At the PBE+D3 level, orthorhombic S<sub>2</sub>Si (uniaxial strain ε = -2.25% along [010]) shows a m<sub>h</sub>* (harmonic average over directions) of 1.553 m_0, a strain energy of 0.282 meV/atom and a stress along the uniaxial loading direction (positive for tension) of -0.157 GPa.

According to PBE+U, FeMn<sub>2</sub>O<sub>8</sub>Ti<sub>2</sub> [Cmce, no. 64] has a largest single-site spin moment (m<sub>max</sub>) of 4.300 μ_B.

At the GW (G0W0 from PBE) level, hexagonal GaN (biaxially strained by +3% in the (0001) plane) shows a calculated E<sub>gap</sub> of 2.3 eV. In experiments on unstrained GaN (hexagonal, P63mc), the band gap is 3.45 eV.

At the bond-order (force field) level, ordered CdSe<sub>0.5</sub>Te<sub>0.5</sub> [R3m, no. 160] shows a total-energy difference E − E_Pmc21 of 12.50 meV/atom.

According to PBE, ZnNiTb4 [F-43m, cubic] has a formation enthalpy of -0.3 eV atom⁻¹.

At the LDA level, CdHgZn6S8 [P3m1] shows a m<sub>h</sub>* (harmonic average over directions) of 0.407 m_0.

According to PBE, Ba<sub>3</sub>Hf<sub>2</sub>O<sub>9</sub>Zr [Cmmm, no. 65] has a CBM effective mass of 0.50 m_0.

At the PBE level, NiHgAsBr [P3m1] shows a cell volume per atom of 24 Å³ per atom.